Q: What does HSE06+D3(BJ) give for triclinic S7 Ta1 Te1 W3 (P1) (remark: doubtful)?
A: The density of states within about 0.4 eV of the Fermi level is 0.194 states/eV per atom.

Q: What does r2SCAN give for the (11-20) surface of Ge3Si2C (P3m1) (5.6 Å film)?
A: The work function is 4.82 eV.